First-principles data

orthorhombic intermetallic Ru5AuGa6 (space group No. 71) by DFT (PBEsol) → minimum optical phonon frequency ω_min at the Γ point (imaginary modes negative) 81.48 cm⁻¹
hexagonal calcium niobium boride CaNbB4(11-20) slab (space group No. 191), film thickness 4.6 Å by r2SCAN meta-GGA → calculated band gap 0.00 eV